Crystal	Space group	Case	Theory	Remark	Surface energy σ [J m-2]
WSnO4	Cmmm	(100) surface, 6.8 Å film	RPBE	doubtful: it includes the strain energy of another functional's geometry	0.56